{"compound": "La2FeAlO6", "space_group": "I4/m", "system": "(100) surface, 5.4 Å film", "method": "r2SCAN", "remark": "not the ground state", "ionization potential [eV]": 4.9}
{"compound": "Tl2ZnF4", "space_group": "I4/mmm", "system": "(100) surface, 6.2 Å film", "method": "r2SCAN", "ionization potential [eV]": 6.2}
{"compound": "lanthanum copper oxide LaCuO3", "space_group": "P2_1/c", "system": "(1 0 0) slab, 12.8 Å film", "method": "r2SCAN+D4", "ionization potential [eV]": 4.4}
{"compound": "lutetium bismuth oxide LuBiO4", "space_group": "P2/c", "system": "(0 0 1) slab, 10.8 Å film", "method": "HISS", "ionization potential [eV]": 9.1}
{"compound": "ruthenium niobium oxide RuNbO4", "space_group": "I4_1md", "system": "(1 1 0) slab, 7.2 Å film", "method": "HSE06", "ionization potential [eV]": 7.1}
{"compound": "AISe(1 0 0) surface", "space_group": "Pna2_1", "system": "3.7 Å film", "method": "rMS-RPBEl", "ionization potential [eV]": 5.6}
{"compound": "CdSn2O2Br2", "space_group": "C2/m", "system": "nanosheet, 2 layers", "method": "HSE12s", "ionization potential [eV]": 6.4}
{"compound": "Fr4OCl2", "system": "(100)-oriented film, about 14 Å thick (on the ordered crystal's own axes), with Rb for the outermost Fr", "method": "PBEsol", "ionization potential [eV]": 2.2}
{"compound": "dithallium triselenide(0 1 0) surface", "space_group": "C2/c", "system": "6.3 Å film", "method": "PBEsol", "ionization potential [eV]": 4.5}
{"compound": "Na4LiI5", "space_group": "Immm", "system": "(100) surface, 4.4 Å film", "method": "HSE12", "ionization potential [eV]": 6.8}
{"compound": "Cs2VOF5(1 0 0) surface", "space_group": "I4mm", "system": "9.3 Å film", "method": "optPBE-vdW", "ionization potential [eV]": 7.7}
{"compound": "francium rubidium bromide Fr4RbBr5", "space_group": "Immm", "system": "(0 1 0) slab, 7.3 Å film", "method": "HSE06", "ionization potential [eV]": 6.3}
{"compound": "SrCu2SiS4(1 0 0) surface", "space_group": "I-42m", "system": "6.1 Å film", "method": "LDA", "ionization potential [eV]": 5.0}
{"compound": "Na2ZrTeO6", "space_group": "R-3", "system": "(11-20) surface, 11.1 Å film", "method": "HSE06", "ionization potential [eV]": 7.6}
{"compound": "scandium selenide ScSe2", "space_group": "C2/m", "system": "(0 0 1) slab, 15.7 Å film", "method": "r2SCAN", "ionization potential [eV]": 5.4}
{"compound": "CsAsH(0 1 0) surface", "space_group": "C2/m", "system": "8.5 Å film", "method": "HSEsol", "ionization potential [eV]": 2.9}